## amorphous InGaZnO4 of low density (4.75 g/cm³), O atom (bonded to 1 In, 1 Ga and 1 Zn; 3.08 Å from the defect) at interstitial H (charge -1; as H on metal; nearest metals In at 1.9 Å, In at 1.9 Å, Ga at 3.2 Å, Ga at 3.2 Å and Zn at 3.3 Å)
r²SCAN results
remark: not checked against measurements; a learned potential made the glass; usually not the lowest form at this charge; includes a lasting rearrangement of the glass; without the cell's charged background, about 0.2 eV higher per unit of positive charge; with the core hole its sign may differ
initial-state O 1s binding-energy shift (relative to its element's mean in the defect-free film): -0.21 eV
initial-state O 1s binding-energy shift (relative to the same atom without the defect): 0.02 eV

## gas-phase electron-impact dissociative ionization GeH2(OH2) + e⁻ → H2O⁺ + GeH2 + 2e⁻
PBE0-D3(BJ)//ωB97X-D3(BJ) results
remark: not checked against measurements
thermochemical threshold energy at 0 K: 12.92 eV

## *SiFCH3 → *CH3 + *SiF on the Si-terminated (10-12) facet of NbSi2
rev-vdW-DF2 results
remark: this method missed its lab check
activation barrier from the adsorbed reactant: 0.83 eV

## bare wurtzite ZnO(10-10), reaction ZnCl2(NMe3)* + NMe3(g) → ZnCl2(NMe3)2* at a top Zn atom (originally bonded to 3 O), 1.34 nm² cell
RPBE//r2SCAN+rVV10 results
remark: not checked against measurements; a state may be metastable
reaction energy of the ligand's uptake: 0.46 eV

## β-Si3N4(0001) with a mixed termination of 6.0 NH2 nm⁻² and 6.0 NH nm⁻², etch step (*N)2(*NH)Si(OH) + HF(g) → (*N)2SiF(OH)···*NH2 (HF adding across the Si-N back bond (to *NH)), computational cell spanning 1.50 nm² in the surface plane
RPBE//r2SCAN+rVV10 results
remark: not checked against measurements
adsorption energy before reaction (negative if bound): -0.44 eV
reaction energy (from the separated reactants to the product): 0.99 eV

## initially bare Ag(111), after adsorbing 13.9 Cl per nm², reaction HCl(g) → Cl(surface) + 1/2 H2(g), 0.86 nm² cell
r2SCAN+rVV10 results
remark: this method missed its lab check; a rebuilt layer, which a real surface needn't reach
mean reaction energy (from zero up to this coverage): -0.56 eV

## sapphire (aluminum oxide), palladium-on-aluminum substitution, charge +1, atom: Al with 6 O at 1.82 to 2.04 Å, 2.7 Å from the defect
PBEsol ΔSCF on r2SCAN geometries results
remark: such values missed their lab check, which had only other elements
core-level Al 2p binding-energy shift (relative to the perfect crystal): 0.65 eV

## gaseous Ir(MeCp)(C2H4)2, name: bis(ethylene)(methylcyclopentadienyl)iridium
r2SCAN-D4//ωB97X-D3(BJ) results
remark: not checked against measurements; the ion is at best metastable
adiabatic electron affinity: -0.41 eV
anion vertical detachment energy: 0.37 eV